| Crystal | Space group | Method | Electron Fermi-surface complexity factor calculated with the HSE06 hybrid functional | HSE06 electron effective mass along the lightest direction [m₀] | m$_e$* (HSE06, heaviest direction) [m₀] | Minimum same-k energy spacing from the lowest conduction band to the next near the conduction band minimum in HSE06 [eV] | Assured HSE06 conduction-band complexity factor | Assured DOS mass m$_d$* for electrons from HSE06 [m₀] |
|---|---|---|---|---|---|---|---|---|
| ThTeSe$_2$ | Pm | HSE06 hybrid DFT | 17.0 | 0.09 | 31.05 | 0.26 | 13.9 | 1.52 |
| PtSiS | P2$_1$3 | HSE06 hybrid DFT | 9.4 | 1.40 | 1.40 | 0.12 | 9.4 | 6.22 |
| rhombohedral AgBiSe2 | R-3m | HSE06 hybrid DFT | 1.3 | 0.19 | 0.94 | 1.5 | 1.2 | 0.30 |
| YInS$_2$ | R$\bar{3}$m | HSE06 hybrid DFT | 3.4 | 0.65 | 1.07 | 0.21 | 3.4 | 2.00 |
| GaAlGeSiAs$_2$ | P3m1 | HSE06 hybrid DFT | 9.4 | 0.28 | 2.52 | 0.42 | 9.4 | 1.75 |
| trigonal GaAlSi₂As₂ | P3m1 | HSE06 hybrid DFT | 14.3 | 0.25 | 6.83 | 0.38 | 14.3 | 2.19 |
| RuBeSi | Fdd2 | HSE06 hybrid DFT | 2.6 | 1.26 | 2.74 | 0.31 | 2.6 | 3.02 |
| ZnAs$_2$Cl$_2$ | R$\bar{3}$m | HSE06 hybrid DFT | 15.5 | 0.24 | 2.44 | 0.90 | 15.5 | 2.17 |